Compound  Symmetry  Case  Method  Remark  Result
elementary step IrI₃* → IrI₂* + I* at the Al/Ir-terminated (110) surface of IrAl  -  -  r²SCAN+rVV10//rev-vdW-DF2  this method puts whole depositions too far uphill  ΔrE for separately adsorbed species -0.49 eV
dissociation of adsorbed NHN into adsorbed N₂ and H on Mo(111)  -  -  r²SCAN+rVV10//rev-vdW-DF2  the same calculation in rev-vdW-DF2 missed its lab check  ETS − EIS, with the adsorbed reactant as initial state 0.83 eV
NH₂ substituting for Se in freestanding monolayer 2H-WSe₂  -  -  dielectric-dependent range-separated hybrid r²SCAN  -  preferred charge state when the Fermi level lies at the middle of the band gap 1 e; q_max (stable charge states) 1 e; lower limit of the stable charge-state range -1 e
Cu(110) surface carrying 22.3 adsorbed oxygen atoms per nm², with no termination before adsorption  -  surface unit cell of 0.72 nm²  r²SCAN+rVV10  a rebuilt layer, which a real surface needn't reach; r2SCAN+rVV10's magnetism here may be an artefact  N_broken (back bonds, per cell) 60
amorphous Ga-Zn oxide (Ga:Zn = 1:2)  -  Ga atom (bonded to 4 O; 3.90 Å from the defect) at interstitial H (charge -1; as H on metal; nearest metals Zn at 1.6 Å, Zn at 1.8 Å, Zn at 2.8 Å, Zn at 3.2 Å and Ga at 3.3 Å)  LAK on r²SCAN geometries  such values missed their lab check; a learned potential made the glass; usually not the lowest form at this charge; includes a lasting rearrangement of the glass; the sign means little, as η is near 1  C_Q (e²qQ/h) of ⁷¹Ga 15.2 MHz
Y single atom on pristine InSe monolayer, free-standing  -  -  HSE06+rVV10 on r²SCAN+rVV10 geometries  not checked against measurements; a lower state that displaces an atom of the sheet isn't counted  out-of-plane migration barrier through the layer, starting at the deepest site 1.86 eV
aluminum  Fm3̄m, no. 225  vanadium substitutional  RPBE + defect scattering theory  it's magnetic in only some functionals  dilute-limit defect resistivity per at.% 6.96 μΩ cm per at.%
amorphous InGaZnO₄  -  O atom (bonded to 2 In, 1 Ga and 1 Zn; 3.25 Å from the defect) at an O vacancy holding two H (charge +2; as one H on metal and a hydroxyl; the missing O was bonded to 2 In and 1 Ga; nearest metals Ga at 1.8 Å, In at 2.1 Å, In at 3.0 Å, Ga at 3.7 Å and Ga at 3.7 Å)  r2SCAN  not checked against measurements; a learned potential made the glass; without the cell's charged background, about 0.2 eV higher per unit of positive charge; with the core hole its sign may differ  ΔEB(O 1s, initial state) with respect to the pristine-film O average 0.15 eV; initial-state O 1s core-level shift (CLS) from the same atom's binding energy in the pristine structure -0.01 eV
the gas-phase dissociation Mg(allyl)⁺ → Mg⁺ + allyl  -  -  ωB97M-V//ωB97X-D3(BJ)  not checked against measurements  dissociation energy D_0 1.55 eV
4H-silicon carbide  -  P dopant on a C site neighboring a C interstitial (P_C–Cᵢ), 4H polytype, charge -1, on the C site with 4 Si at 1.88 to 1.90 Å, atom: C with 1 C at 1.47 Å and 3 Si at 1.70 to 1.93 Å, part of the defect  r²SCAN ΔSCF  such values missed their lab check  C 1s core-level binding energy shift relative to the average over C sites in the perfect crystal -2.30 eV; initial-state term of ΔEB(C 1s) (reference: mean over C sites in the perfect lattice) -1.99 eV; final-state contribution to the C 1s core-level shift relative to the average over C sites in the perfect crystal -0.31 eV
indium-doped HfO₂ in the polar Pca2_1 phase, In on 6.25% of cation sites with compensating V_O on 1.56% of O sites  -  (001) layer strained biaxially by 0%, random alloy modelled by a single Hf₃₀In₂O₆₃ SQS, no domain walls, long axis as 1 and polarization direction as 3, fluorite taken as the nonpolar reference  r²SCAN+rVV10  not checked against measurements  second-order elastic constant C11 393 GPa; second-order elastic constant C22 405 GPa; second-order elastic constant C33 406 GPa; second-order elastic constant C23 136 GPa; second-order elastic constant C13 121 GPa; second-order elastic constant C12 156 GPa
amorphous phase of In-Ga-Zn-O with 2:1:1 cation stoichiometry  -  O atom (bonded to 3 In and 1 Zn; to 3 In without the defect; 3.37 Å from the defect) at interstitial H (charge -1; as a hydroxyl; nearest metals In at 2.5 Å, In at 2.7 Å, Zn at 2.7 Å, In at 2.8 Å and Ga at 3.0 Å)  HSE06 on r²SCAN geometries  such values missed their lab check; a learned potential made the glass; metals trap two of the electrons, and in HSE06 such forms are almost never as stable as charge +1; includes a lasting rearrangement of the glass  oxygen-17 quadrupolar coupling C_Q -2.83 MHz
reaction Pt(CH3)3(Cp)* + H* → Pt(CH3)2(Cp)* + CH4* on Si-terminated PtSi(011) (axes b < a < c)  -  -  optB88-vdW//rev-vdW-DF2  the same calculation in rev-vdW-DF2 missed its lab check  reaction barrier referenced to the separately adsorbed reactants 0.98 eV
tantalum metal  Im3̄m, no. 229  antimony on a tantalum site at a coherent twin boundary (CTB) on (112), after a lateral shift from the ideal structure  RPBE on r²SCAN geometries  not checked against measurements; the reference site may not be converged  segregation energy at the site closest to the fault plane (negative = bound) -0.116 eV
bulk CuCl2  C2/m  etch reaction CuCl2(s) + 2 C2H6(g) → Cu(C2H5)2(g) + 2 HCl(g)  r²SCAN+rVV10  -  overall reaction energy per removed atom 5.07 eV
gas-phase reaction GaH2(NHtBu) → GaH2 + NHtBu  -  -  a collision-limit estimate on CCSD(T)//PBE0-D3(BJ)  not checked against measurements  upper bound on log10(k∞/s⁻¹) at 200 °C -22.3; upper bound on log10(k∞/s⁻¹) at 300 °C -15.1; upper bound on log10(k∞/s⁻¹) at 400 °C -10.0